Computed values

When vacant As site near the boundary between Al2O3 and In0.5Ga0.5As(110) (9.1 Å into the In0.5Ga0.5As from interface 2, the lower (110) face of In0.5Ga0.5As against Al2O3, site bonded to 2 Ga + 2 In) is calculated with DFT-r2SCAN (remark: one site in one model; one charge is only metastable; the defect moves or rebonds away from this site; the same calculation in HSE06 missed its lab check), the Fermi level position above the In0.5Ga0.5As VBM where the stable charge state changes between -1 and -3 is 0.86 eV and the Fermi level position above the In0.5Ga0.5As VBM where the stable charge state changes between -2 and -3 is 0.81 eV. When P on In's site near the interface of pseudomorphic In0.5Ga0.5As on InP(001) (6.8 Å into the InP from interface 1, at a site bonded to 4 P) is calculated with TASK (remark: one site in one model; the same calculation in HSE06 missed its lab check), the Fermi level position above the In0.5Ga0.5As VBM where the stable charge state changes between +2 and +1 is 0.42 eV and the Fermi level position above the In0.5Ga0.5As VBM where the stable charge state changes between +1 and 0 is 0.55 eV.